First-principles data

near-interface Si dangling bond (back bonds: 2 N, 1 O) in Si4O5N2 on Si(001), 4.1 Å into the amorphous Si4O5N2 from interface 1, total charge 0, reaction: Si-Cl + H2O → Si-OH + HCl by DFT-r2SCAN (remark: one path at one site in one model; an end point may not be fully relaxed; the path dips below its start; not checked against measurements) -> initial-state energy relative to the isolated neutral passivated site and gas-phase H2O -0.24 eV
a-SiO2 (4.1 OH/nm²), dimethylbis(methylcyclopentadienyl)hafnium adsorbed on a full inhibitor layer of (dimethylamino)trimethylsilane (bound by SiMe3(NMe2) + H* → SiC3H9* + C2H7N; 2.8 per nm²), supercell area of 1.45 nm² by HSE06-D3(BJ)//r2SCAN+rVV10 (remark: not checked against measurements; one patch of a glass that a learned potential made; the slab has a lower form) -> adsorption energy for molecular (undissociated) adsorption, negative if favorable -0.72 eV
amorphous Si3N4, surface groups: 4.3 NH2/nm² + 4.3 NH/nm², inhibitor layer of pyrrole (bound by pyrrole → C4H4N* + H*, opening a bond of the surface), supercell area of 1.16 nm² by r2SCAN+rVV10 (remark: this method missed its lab check on layers' densities and losses; one more molecule would fit; one patch of a glass that a learned potential made; sensitive to the site; the slab has a lower form; this layer may not form) -> saturation coverage θ_sat (filled until no sites remain or further molecules gain over 1.4 eV less than the first) 1.7 molecules per nm²
bare Cu(100), ordered monolayer of the phosphonic acid C10H6F17O3P (R-PO(OH)2 → RPO3* + H2, R = 1H,1H,2H,2H-perfluorodecyl), 2.63 molecules per nm², 1 per cell by optB88-vdW on rev-vdW-DF2 geometries (remark: not checked against measurements) -> per-molecule reaction energy ΔEr (from the uncoated surface and gaseous reactant, ΔEr < 0 favorable) -2.50 eV
CH3CHC adsorbed on the Co(0001) surface by optB88-vdW//rev-vdW-DF2 (remark: the same calculation in rev-vdW-DF2 missed its lab check) -> formation energy with CH4(g) and H2(g) as reference states 2.47 eV
NbReSi (Ima2), r2SCAN structure, axes c < a < b by r2SCAN+SOC + Boltzmann transport with a constant relaxation time (remark: the same calculation in r2SCAN missed its lab check on Hall coefficients for a constant mean free path; the mean Hall coefficient's sign depends on the scattering that is assumed) -> ordinary RH (B ∥ a, B → 0, 295 K) 11.9 ×10⁻¹⁰ m³/C, ordinary low-field Hall coefficient RH for B ∥ b at 295 K (negative for electrons) -13.1 ×10⁻¹⁰ m³/C, low-field ordinary RH (295 K, H ∥ c) -9.58 ×10⁻¹⁰ m³/C, orientationally averaged weak-field ordinary Hall coefficient at 295 K -3.58 ×10⁻¹⁰ m³/C
Ir(111) (clean surface), C atom (bonded to 3 H and C; one of 2 alike) of intact adsorbed acetone, coverage 0.98 × 10¹⁴ cm⁻² by r2SCAN ΔSCF on r2SCAN+rVV10 geometries (remark: not checked against measurements) -> core-level C 1s binding-energy shift (relative to C bonded to 3 H and C in gaseous acetone, after adding the adsorbate-free surface's work function) -0.84 eV, initial-state part of the C 1s shift (relative to C bonded to 3 H and C in gaseous acetone, after adding the adsorbate-free surface's work function) 1.65 eV, final-state (screening) part of the C 1s shift (relative to C bonded to 3 H and C in gaseous acetone, after adding the adsorbate-free surface's work function) -2.49 eV
Si(100)-(2×1):H (one H on each dimer atom) after adsorbing 1.7 HF per nm², cell area 1.18 nm² by HSE06//r2SCAN+rVV10 (remark: a rebuilt layer, which a real surface needn't reach; r2SCAN+rVV10 missed its lab check on level shifts) -> modification-induced vacuum level shift, measured against the potential deep inside the slab 0.24 eV
the gas-phase reaction Ni(EtCp)2 → Ni(EtCp)(CH3) + cyclo[C(CH2)CHCHCHCH] by transition-state theory on PBE0-D3(BJ) with Lindemann falloff (remark: the same calculation in ωB97M-V missed its lab check on main-group rates; a bond opens before this saddle, over an unknown barrier) -> log10 of an upper bound on the rate constant in s⁻¹ at 300 °C, in 100 Pa of N2 -11.3
gallium zinc oxide (amorphous, 2 Ga per 1 Zn), O atom (bonded to 2 Ga and 1 Zn; 3.85 Å from the defect) at an O vacancy holding two H (charge +2; as one H on metal and a hydroxyl; the missing O was bonded to 3 Ga; nearest metals Ga at 1.6 Å, Ga at 2.0 Å, Ga at 2.3 Å, Zn at 3.1 Å and Ga at 3.2 Å) by DFT-r2SCAN (remark: such values missed their lab check; a learned potential made the glass) -> ¹⁷O quadrupolar coupling constant C_Q 4.74 MHz, asymmetry parameter η of the electric field gradient tensor 0.28
Mo2N (#141), interstitial Ti atom by DFT-r2SCAN (remark: not checked against measurements; the host's order may not be its lowest; the perfect host can distort, which makes this less sure; a lower, rearranged form of the interstitial may be missing) -> solution energy of Ti relative to bulk Ti 4.52 eV
monoclinic HfO2, Li interstitial migration, path: the lowest for long-range travel within one plane, charge +1 by DFT-HSE06 (remark: not checked against measurements) -> barrier height for migration 1.20 eV, migration volume ΔVm = ∂Em/∂P 2.2 Å³, strain derivative of the migration barrier for biaxial strain in the (001) plane (tensile positive) -46 meV/%, strain derivative of the migration barrier for uniaxial stress along [100] (tensile strain positive) 25 meV/%
gas-phase protolysis WH2Cp2 + N2H4 → WH2(NH2NH)Cp + CpH by ωB97M-V//ωB97X-D3(BJ) (remark: this method missed its lab check on activation energies) -> ΔH‡(298 K) relative to separated reactants on the singlet surface 155.2 kJ mol⁻¹
NiAl (#221), hafnium on an aluminum site at an antiphase domain boundary lying on (112), 1/2[11-1] translation across the fault plane by PBEsol on r2SCAN geometries (remark: not checked against measurements) -> E_seg at the site nearest the fault plane, negative for binding -0.320 eV, ΔE_seg (most favorable site near the fault, negative = segregation favored) -0.332 eV
bare (100) face of TiN, Si atom (bonded to 3 C and Cl) of intact adsorbed SiMe3Cl, coverage 0.86 × 10¹⁴ cm⁻² by r2SCAN ΔSCF on r2SCAN+rVV10 geometries (remark: not checked against measurements; at best metastable, as a reacted form is lower; the hole is probably overscreened in this small cell) -> ΔBE(Si 2p3/2) vs. Si bonded to 3 C and Cl in Me3SiCl(g) after adding Φ of the adsorbate-free surface -1.51 eV, final-state (screening) part of the Si 2p3/2 shift (relative to Si bonded to 3 C and Cl in gaseous SiMe3Cl, after adding the adsorbate-free surface's work function) -2.15 eV
Mo(NMe2)4 adsorbed on diamond(100)-(2×1), with one H on each dimer atom, molecular adsorption, coverage 0.99 nm⁻² by HSE06-D3//r2SCAN+rVV10 (remark: not checked against measurements) -> electronic adsorption energy ΔE_ads, exothermic negative -0.67 eV
amorphous In-Ga-Zn-O (In:Ga:Zn = 1:3:2), Ga atom (bonded to 4 O; 3.81 Å from the defect) at interstitial H (charge -1; as H on metal; nearest metals Ga at 1.6 Å, Ga at 2.5 Å, Zn at 2.8 Å, Zn at 2.9 Å and Zn at 3.4 Å) by DFT-r2SCAN (remark: not checked against measurements; a learned potential made the glass; usually not the lowest form at this charge; includes a lasting rearrangement of the glass; without the cell's charged background, about 0.2 eV higher per unit of positive charge; with the core hole its sign may differ) -> initial-state Ga 1s core-level binding energy shift relative to the Ga average in the defect-free film -0.27 eV, change in the atom's initial-state Ga 1s binding energy on introducing the defect -0.02 eV
polar dissociation of an isolated SbH2Br molecule to SbHBr⁺ and H⁻ by electron impact by r2SCAN-D4//ωB97X-D3(BJ) (remark: not checked against measurements) -> Eth (thermochemical, 0 K) 10.33 eV
alpha-Al2O3 (#167), As incorporated on the O sublattice, charge 0, spin 1/2, about C2 symmetry, nucleus: O with 4 Al at 1.80 to 2.17 Å, 2.82 Å from the atom with the most spin, mean of 2 alike by r2SCAN on HSE06 geometries -> ¹⁷O NQCC 2.19 MHz, spin density integrated over the atom's Voronoi cell 0.012 electrons
wurtzite AlN with Hf on 6.25% of the cation sites and compensating vacancies on 2.08% of the cation sites, (0001) film at -3% biaxial strain, one quasi-random Al44Hf3N48 cell by r2SCAN+rVV10 (remark: this method missed its lab check) -> electromechanical coupling coefficient k_t² 3.4 %
free-standing (001) slab of polar orthorhombic (Pca21) HfO2 with 6 cation layers, polar axis along c, 1×2 supercell (52 Å²) with 2 OH⁻ adsorbed on the positive surface and 2 H⁺ on the negative surface, 1 Ca substituting for Hf and 1 oxygen vacancy, dopants in the outermost cation layer of the negative polar surface by PBEsol on r2SCAN+rVV10 geometries (remark: the same calculation in r2SCAN+rVV10 missed its lab check) -> segregation energy from the film's middle (negative if favorable) -0.755 eV per Ca
overlayer of SiH3 species on the NiSi(010) slab terminated by both Ni and Si atoms (bulk axes b < a < c), A = 1.16 nm² by rev-vdW-DF2 (remark: not checked against measurements; at best metastable in rev-vdW-DF2) -> adsorbate formation energy averaged over the layer, 0.9 nm⁻², with chemical potentials set by SiH4(g) and H2(g) -0.88 eV, adsorbate formation energy averaged over the layer, 2.6 nm⁻², with chemical potentials set by SiH4(g) and H2(g) -0.89 eV, adsorbate formation energy averaged over the layer, 6.1 nm⁻², with chemical potentials set by SiH4(g) and H2(g) -0.83 eV, adsorbate formation energy averaged over the layer, 7.8 nm⁻², with chemical potentials set by SiH4(g) and H2(g) -0.56 eV
amorphous InGaZnO4, O atom (bonded to 1 Ga and 2 Zn; 3.56 Å from the defect) at an O vacancy (charge +2; the missing O was bonded to 2 In and 1 Zn; nearest metals In at 2.0 Å, In at 2.1 Å, Zn at 2.8 Å, Zn at 3.5 Å and Ga at 3.6 Å) by LAK on r2SCAN geometries (remark: such values missed their lab check; a learned potential made the glass; includes a lasting rearrangement of the glass) -> ¹⁷O quadrupolar coupling constant C_Q -3.47 MHz
Sr2Pd3P3 (Immm), r2SCAN structure, axes a < b < c by r2SCAN+SOC + Boltzmann transport with a constant mean free path (remark: the same calculation in r2SCAN missed its lab check; a component's sign depends on the scattering that is assumed; so anisotropic that a polycrystal's value can lie far from the mean) -> ordinary RH (B ∥ a, B → 0, 295 K) 4.66 ×10⁻¹⁰ m³/C, ordinary low-field Hall coefficient RH for B ∥ b at 295 K (negative for electrons) 9.81 ×10⁻¹⁰ m³/C, low-field ordinary RH (295 K, H ∥ c) 0.809 ×10⁻¹⁰ m³/C, orientationally averaged weak-field ordinary Hall coefficient at 295 K 5.09 ×10⁻¹⁰ m³/C
gas-phase ion-pair formation e⁻ + SiH2(NMe2) → SiH2⁻ + NMe2⁺ + e⁻ by B2GP-PLYP-D3(BJ)//ωB97X-D3(BJ) (remark: not checked against measurements; a ground state's spin is unsure; the ion is taken intact, though it has a lower isomer) -> Eth (thermochemical, 0 K) 10.84 eV
the reaction CH3CH* → CH2CH* + H* on Co/Si-terminated CoSi(100) by harmonic transition-state theory on r2SCAN+rVV10//rev-vdW-DF2 (remark: the same calculation in rev-vdW-DF2 missed its lab check on barriers; the slab's lower magnetic state isn't used) -> decadic logarithm of the forward rate coefficient in s⁻¹ at 200 °C 10.9, decadic logarithm of the forward rate coefficient in s⁻¹ at 300 °C 11.4, decadic logarithm of the forward rate coefficient in s⁻¹ at 400 °C 11.7, log10 of the site-normalized backward rate constant in s⁻¹ at unit coverages, 300 °C 10.3
gaseous WCl5(NHMe2), name: pentachloro(dimethylamine)tungsten by binary-encounter-Bethe (BEB) theory on Hartree-Fock orbitals with an ωB97M-V threshold (remark: not checked against measurements; its ionization threshold is unsure; Hartree-Fock's electronic state may differ from DFT's) -> maximum of the total ionization cross section σ_ion(E) for electron collisions 26.4 Å², E(σ_max) for electron-impact ionization 74 eV
the reaction H2* → 2 H* on Si-terminated ZrSi2(021) (axes c < a < b) by harmonic transition-state theory on rev-vdW-DF2 (remark: this method missed its lab check on barriers) -> decadic logarithm of the forward rate coefficient in s⁻¹ at 200 °C 10.5, decadic logarithm of the forward rate coefficient in s⁻¹ at 300 °C 10.9, decadic logarithm of the forward rate coefficient in s⁻¹ at 400 °C 11.2, log10 of the site-normalized backward rate constant in s⁻¹ at unit coverages, 300 °C 2.4, log10 of the probability of reaction per surface impingement from the gas at 300 °C -3.1
Ni(CO)3 on δ-Ni2Si(100), Ni-terminated, in the b < a < c axis setting by r2SCAN+rVV10//rev-vdW-DF2 (remark: the same calculation in rev-vdW-DF2 missed its lab check) -> formation energy relative to Ni(s), CH4(g), H2O(g) and H2(g) 3.91 eV
amorphous In-Ga-Zn-O (In:Ga:Zn = 5:1:3), O atom (bonded to 4 In; 3.83 Å from the defect) at interstitial H (charge -1; as a hydroxyl; nearest metals Zn at 2.3 Å, Zn at 2.6 Å, Zn at 2.6 Å, In at 2.7 Å and Ga at 3.0 Å) by DFT-r2SCAN (remark: not checked against measurements; a learned potential made the glass; it may ionize in a larger cell; metals trap two of the electrons, and in HSE06 such forms are almost never as stable as charge +1; without the cell's charged background, about 0.2 eV higher per unit of positive charge; with the core hole its sign may differ) -> initial-state O 1s core-level binding energy shift relative to the O average in the defect-free film 0.45 eV, change in the atom's initial-state O 1s binding energy on introducing the defect 0.04 eV
ordered Hf0.5Zr0.5O2 (#7), interstitial Mg atom, ordered alloy, at the energy minimum of the migration path by DFT-PBEsol (remark: a rival form or path lies close; not checked against measurements) -> lowest eigenvalue of the elastic dipole tensor in charge state +2, with the Fermi level at the VBM (positive for lattice expansion) 12.5 eV, intermediate principal value of the elastic dipole tensor (positive = expansive) for charge state +2, Fermi level at the VBM 14.6 eV, largest principal value of the elastic dipole tensor in charge state +2 with the Fermi level at the VBM (positive for lattice expansion) 28.4 eV
SiMe3(NHSiMe3) adsorbed on 4H-SiC(0001), with one H on each top Si atom, coverage 0.64 per nm², intact by r2SCAN+rVV10 -> distortion energy of the surface on adsorption 0.00 eV, E(adsorbate in adsorbed geometry) − E(relaxed free adsorbate) 0.01 eV, adsorbate-surface interaction energy relative to the deformed fragments -0.41 eV, non-local van der Waals contribution to the adsorption energy -0.37 eV